Computed values

crystal & theory & result \\
\hline
lead selenide (100) [Fm-3m] on a boron nitride (0001) [P63/mmc] substrate, fit 2 & r²SCAN+rVV10 with HSE06 band edges & valence offset (film less substrate) 2.35 eV; conduction offset (film less substrate) -2.85 eV \\
strontium hydride (100) [Pnma] on a CZTS(001) [I-4] substrate & r²SCAN+rVV10 with HSE06 band edges & valence offset (film less substrate) -1.14 eV; conduction offset (film less substrate) 1.74 eV \\
I4mm BaSrTi2O6(100) [perovskite (110)] on Fd-3m Si(100), fit 4 & r²SCAN+rVV10 & work of separation 1.97 J/m²; shortest distance across 1.67 Å; interface dipole -1.20 eV \\
Im-3m Nb(110) on P63/mmc GaSe(0001) & r²SCAN+rVV10 & shortest distance across 2.55 Å; interface dipole -0.0592 eV \\